| Compound | Space group | System | Theory | Result |
|---|---|---|---|---|
| PbSb2Te4 | - | 2D form | DFT (PBEsol) | lowest Γ-point phonon frequency excluding acoustic modes (imaginary reported as negative) 32.24 cm⁻¹ |
| 1T-TiSe2 | - | +1.6% biaxial strain parallel to (0001) | rev-vdW-DF2 | lowest Γ-point phonon frequency excluding acoustic modes (imaginary reported as negative) 137.3 cm⁻¹ |
| GaS | - | 2D form, +3.6% equibiaxial in-plane strain | DFT (PBE) | lowest Γ-point phonon frequency excluding acoustic modes (imaginary reported as negative) 67.86 cm⁻¹ |
| tetragonal PbTiO3 | - | - | DFT (PBE) | lowest Γ-point phonon frequency excluding acoustic modes (imaginary reported as negative) 94.93 cm⁻¹ |
| rhombohedral GeSe | - | - | PET-OMat-S (machine-learned potential) | lowest Γ-point phonon frequency excluding acoustic modes (imaginary reported as negative) 109.1 cm⁻¹ |
| Ba2SnPbO6 | P4/mmm, tetragonal | - | SevenNet-l3i5 (machine-learned potential) | lowest Γ-point phonon frequency excluding acoustic modes (imaginary reported as negative) 70.46 cm⁻¹ |
| ordered Cd0.5Hg0.5S0.5Te0.5 | P3m1, trigonal | +1.6% biaxial (0001) strain at constant perpendicular cell length | Stillinger-Weber (force field) | lowest Γ-point phonon frequency excluding acoustic modes (imaginary reported as negative) 55.28 cm⁻¹ |
| In2CH2 | I-4m2, tetragonal | in the unit cell of Y2CH2 | r2SCAN meta-GGA | lowest Γ-point phonon frequency excluding acoustic modes (imaginary reported as negative) -700.0 cm⁻¹ |
| PtO2 | - | sheet, +1.6% biaxial strain in its plane | MACE-MPA-0+D3(BJ) (machine-learned potential) | lowest Γ-point phonon frequency excluding acoustic modes (imaginary reported as negative) 443.4 cm⁻¹ |
| LuInN2 | P3m1, trigonal | in the unit cell of ScInN2 | DFT-LDA | lowest Γ-point phonon frequency excluding acoustic modes (imaginary reported as negative) 84.80 cm⁻¹; orientationally averaged electronic relative permittivity ε_r,∞ 6.608; n_avg (long-wavelength limit, mean over directions) 2.571 |
| BaCaNb2O6 | P4/mmm | - | DFT (PBEsol) | lowest Γ-point phonon frequency excluding acoustic modes (imaginary reported as negative) -82.98 cm⁻¹ |
| wurtzite CdO | - | +1% biaxial strain parallel to (0001) | DFT (PBEsol) | lowest Γ-point phonon frequency excluding acoustic modes (imaginary reported as negative) 57.51 cm⁻¹ |
| InBNP | R3m, rhombohedral | - | SevenNet-l3i5+D3(BJ) (machine-learned potential) | lowest Γ-point phonon frequency excluding acoustic modes (imaginary reported as negative) 132.2 cm⁻¹ |
| AlIn2GaO6 | R3 | - | DFT (PBE) | lowest Γ-point phonon frequency excluding acoustic modes (imaginary reported as negative) 133.5 cm⁻¹ |
| NiBrI | - | sheet | WC | lowest Γ-point phonon frequency excluding acoustic modes (imaginary reported as negative) 90.99 cm⁻¹ |
| ordered Mg0.5Zn0.5O | P-4m2, tetragonal | -1.2% biaxial strain parallel to (100) | rigid-ion Morse (force field) | lowest Γ-point phonon frequency excluding acoustic modes (imaginary reported as negative) 194.6 cm⁻¹ |
| ordered GaSe0.75S0.25 | P3m1, trigonal | - | PBE+D3(BJ) | lowest Γ-point phonon frequency excluding acoustic modes (imaginary reported as negative) 21.02 cm⁻¹ |
| BaNbO2S | P4/mmm, tetragonal | - | MACE-MPA-0 (machine-learned potential) | lowest Γ-point phonon frequency excluding acoustic modes (imaginary reported as negative) -94.00 cm⁻¹ |
| Ni3B | R-3c, rhombohedral | - | SevenNet-0 (machine-learned potential) | lowest Γ-point phonon frequency excluding acoustic modes (imaginary reported as negative) 64.83 cm⁻¹ |
| YTi2CoH6 | Amm2, orthorhombic | - | MACE-MPA-0 (machine-learned potential) | lowest Γ-point phonon frequency excluding acoustic modes (imaginary reported as negative) 93.08 cm⁻¹ |
| beta-MoGe2 | - | -0.5% biaxial strain parallel to (001) | CHGNet 0.3.0 (machine-learned potential) | lowest Γ-point phonon frequency excluding acoustic modes (imaginary reported as negative) -49.61 cm⁻¹ |
| ordered PtGe0.25Si0.75 | Pm, monoclinic | - | SevenNet-0 (machine-learned potential) | lowest Γ-point phonon frequency excluding acoustic modes (imaginary reported as negative) -28.40 cm⁻¹ |
| ZrSi7C4Ge4 | P3m1, trigonal | - | PET-OMAD-S (machine-learned potential) | lowest Γ-point phonon frequency excluding acoustic modes (imaginary reported as negative) -27.23 cm⁻¹ |
| HfVO4 | P-4m2, tetragonal | - | DFT (PBE) | lowest Γ-point phonon frequency excluding acoustic modes (imaginary reported as negative) -156.6 cm⁻¹ |